First-principles data

amorphous HfO2 with 6.7 OH per nm², C atom (in C12H29N3Ta; bonded to 3 H and C; one of 7 alike) of the adsorbed product of the step O-H* + Ta(NtBu)(NEt2)3 → O-Ta(NtBu)(NEt2)2* + HNEt2, coverage 0.84 per nm²; r²SCAN on r²SCAN+rVV10 geometries (remark: one small patch, and a learned potential made the glass; the product may have lower forms); net Bader charge of the carbon atom in the ground state 0.05 e; final-state partial charge on C from Bader analysis, including the charge of the core hole -1.08 e; ΔN_Bader of the adsorbate (core-hole state minus ground state, overestimates charge transfer) 0.09; full span of initial-state C 1s XPS shifts within the set of like atoms (highest − lowest) 0.61 eV